Calculations on U2RhC2 in I4/mmm with PBEsol yield a density of states within about 0.4 eV of the Fermi level of 1.649 states/eV per atom, a spin polarisation near the Fermi level of 40.78 % and a largest spin moment on one atom of 0.635 μB.

With r2SCAN, we obtain for a S_As center in As2Li4Sr in R-3m, no. 166 (1 out of 14) a theoretical widest gap near the Fermi level of 1.300 eV and a theoretical gap between filled and empty levels of 0.000 eV.

With HSE12s, we obtain for the (100) surface of BiCsMg in P4/nmm, no. 129 (t_film = 12.5 Å) an electron affinity of 2.52 eV.

With r2SCAN, we obtain for Ta2RuNiSi2 in R3m a hole mass (harmonic mean over directions) of 0.669 m_e.

Calculations on MnPt2Zr in I-4m2, no. 119 with PET-OMat-S (machine-learned potential) yield a lowest optical phonon at the zone centre (negative if imaginary) of 103.0 cm⁻¹.

With optB88-vdW, we obtain for the (11-20) surface of BaPPd in P-6m2, no. 187 (t_film = 6.2 Å) a work function of 3.00 eV.

Calculations on a neutral v_Cl center in Cl6InMgV in P312, no. 149 (27-atom host supercell) with LDA yield a density of states within about 0.4 eV of the Fermi level of 0.445 states/eV per atom, a spin polarisation near the Fermi level of 99.98 %, a net spin moment of the cell of 7 μB and a largest spin moment on one atom of 2.315 μB.

With SG4, we obtain for an Au_Cu center (next to 2 Al, 8 Cu and 2 Ni) in AlCu6Ni in P4/mmm, no. 123 (1 out of 24) a density of states within about 0.4 eV of the Fermi level of 0.384 states/eV per atom.